Computed values

## C, N substituting for C in a sheet, 1 in 32
PBEsol results
remark: doubtful
work function: 3.55 eV

## BiPdRbCsAs [Amm2, No. 38]
RPBE results
remark: doubtful: it includes the strain energy of another functional's geometry
energy of mixing from Cs2PdBiAs and Rb2PdBiAs in the Amm2 structure: -0.126 meV/atom